Simulation summary

compound	symmetry	case	experimental value	method	remark	result
Cs2Ni2As2O7	Imm2	-	-	PBE+U	-	net magnetic moment 0.00 μB per atom
In2SeS	Cm	-	-	r²SCAN+D3(BJ)	doubtful: it includes the strain energy of another functional's geometry	energy relative to the Cm order with 39% unlike pairs 2.099 meV/atom
spinel CuCrTiS4	Imma	-	CuCrTiS4 (spinel, Fd-3m): density 3.93 g/cm³ (X-ray density)	r2SCAN	-	lattice constant a 6.976 Å; lattice constant b 7.092 Å; lattice constant c 9.910 Å; density 3.952 g/cm³; mean distance to the nearest neighbour 2.303 Å; shortest distance from Cu to its first shell of neighbours 2.256 Å
WTiS3Se	P3m1	-	-	GFN1-xTB (tight binding)	doubtful: it relaxed to a cell whose proportions differ from the given one's by over 8%	density of states within about 0.2 eV of the Fermi level 0.516 states/eV per atom
lithium gallium disulfide	P-3m1	-1.5% biaxial strain in the (0001) plane	-	PBEsol	-	energy relative to the unstrained cell 4.587 meV/atom; mean in-plane stress, positive in tension -3.008 GPa
MgZn2O3	I-4m2	+1% biaxial strain in the (100) plane	-	PBEsol	without LO-TO splitting	highest zone-center phonon frequency 574 cm⁻¹
PbBiFeTiO6	Imm2	+3% biaxial strain in the (001) plane, other dimensions held	-	r2SCAN	-	largest spin moment on one atom 4.023 μB; energy relative to the unstrained cell 18.84 meV/atom; mean in-plane stress, positive in tension 7.410 GPa
HfTaSi2O8	C2/m	-2.25% biaxial strain in the (100) plane	-	vdW-DF-C09	doubtful	density of states within about 0.4 eV of the Fermi level 0.078 states/eV per atom
BaSnNb2O6	P4/mmm	-	-	PW91	doubtful: it includes the strain energy of another functional's geometry	formation energy -2.42 eV per atom
CdHgZnS3	P3m1	-3.6% biaxial strain in the (0001) plane	-	PBE+U	-	theoretical band gap 0.44 eV
ZnGeS2	R-3m	-	-	PET-OMat-S (machine-learned potential)	-	volume 18.4 Å³ per atom
mullite-type Bi2Fe2Ga2O9	-	-	-	PBE+U	-	largest spin moment on one atom 4.300 μB